Compound; Space group; System; Theory; Net moment [μB per atom]
Co4N; Pm-3m; at 16 GPa; vdW-DF2; 1.22